{"formula": "KTaO3", "sg": "Pm-3m", "case": "-1.2% biaxial strain in the (001) plane", "xc": "SCAN", "strain energy [meV atom⁻¹]": 6.413, "avg. in-plane stress (+ = tension) [GPa]": -6.837}
{"formula": "Sn2GeSi3N8", "sg": "Pm", "xc": "PBE", "shortest bond length from N to its first coordination sphere [Å]": 1.712, "largest N–ligand distance in the first coordination shell [Å]": 2.069}
{"formula": "Ag3Au3Ga2", "sg": "#187", "case": "fixed Au3Ag3Sn2 cell", "xc": "LDA", "density of states within about 0.2 eV of the Fermi energy [states/eV per atom]": 0.412}
{"formula": "Se2Si", "sg": "#72", "case": "-2.4% uniaxial deformation along [001]", "xc": "PBE+D3(BJ)", "electron effective mass [m0]": 0.58}
{"formula": "face-centered cubic Hf", "xc": "PET-OMAD-S (machine-learned potential)", "bulk modulus [GPa]": 110, "observed": "Hf (hcp, P63/mmc): bulk modulus = 109 GPa"}
{"formula": "MoReS8W2", "sg": "#156", "case": "+1.6% biaxial strain parallel to (11-20), zero out-of-plane strain", "xc": "GFN1-xTB (tight binding)", "remark": "doubtful: it relaxed to a cell whose proportions differ from the given one's by over 8%", "theoretical band gap [eV]": 0.00}
{"formula": "GeO4Ti", "sg": "#173", "case": "fixed GeSiO4 cell", "xc": "PBEsol", "hole conductivity effective mass (directional harmonic mean) [m0]": 2.655}
{"formula": "CrCuO4Sr2", "sg": "#123", "xc": "revPBE", "remark": "not the ground state; doubtful: it includes the strain energy of another functional's geometry", "E_f [eV per atom]": -1.78}